r²SCAN+rVV10 run on AlHgCuTe₃ (space group C222, no. 21) finished: net moment = 0.0 μB per atom
r2SCAN meta-GGA run on LuZr2As3 (space group R-3m), (10-14) surface finished: adsorption energy of H by r2SCAN = -0.67 eV
G0W0@r²SCAN (with r²SCAN's spin-orbit coupling added) run on pyrochlore yttrium pyrogermanate (space group Fd-3m, no. 227) finished: calculated least direct gap by G0W0 with spin-orbit coupling = 5.99 eV, calculated excess of the least direct gap over the band gap by G0W0 with spin-orbit coupling = 0.15 eV
HSE06 hybrid DFT run on Zn₂GeSiAs₄ (space group I-4, no. 82) finished: calculated band gap = 1.4 eV
DFT (PBEsol) run on Ni₆NbZr (space group Cmmm, no. 65) finished: density = 9.06 g/cm³, energy above competing phases = 41 meV/atom, states at Fermi level = 0.44 per eV per atom
r2SCAN meta-GGA run on VGaSiO₅ (space group Pnma, no. 62) finished: density = 4.14 g/cm³, energy above competing phases = 19 meV/atom, cohesive energy = 5.89 eV/atom
HSE06 hybrid DFT run on lutetium oxyselenide (space group P6₃/mmc, no. 194) finished: calculated least direct gap = 3.03 eV, calculated band gap with spin-orbit coupling = 2.86 eV
r²SCAN+rVV10 run on KF (space group P63/mmc) finished: density = 2.62 g/cm³, energy above competing phases = 20 meV/atom, cohesive energy = 3.85 eV/atom [measured: KF (Fm-3m): cohesive energy 735 kJ/mol, or 3.81 eV per atom (atomization energy of the solid, per formula unit); KF (cubic, Fm-3m): density 2.481 g/cm³]
r2SCAN meta-GGA run on thorium diarsenide (space group Pnma, no. 62) finished: net moment = 0.0 μB per atom
HSE06 hybrid DFT run on leiteite zinc metaarsenite finished: calculated band gap = 4.8 eV
r2SCAN meta-GGA run on MgSmSi (space group Pnma, no. 62) finished: volume = 22 Å³ per atom
r2SCAN meta-GGA run on AlCo₃Fe₅Zr₃ (space group R3m, no. 160) finished: bulk modulus = 139 GPa